Simulation summary

When dissolved Cd in TiSi (Pnma) (rich limits set by the pure elements or spontaneous vacancies, ignoring other compounds) is calculated with optB86b-vdW on r2SCAN geometries (remark: the same calculation in r2SCAN missed its lab check; this route is in doubt), the Ti-rich equilibrium activation enthalpy of diffusion via V_Si, with its most stable site as the zero of energy is 4.10 eV and the equilibrium activation energy for diffusion by the Si vacancy mechanism, relative to its most stable site (Si-rich limit) is 5.98 eV.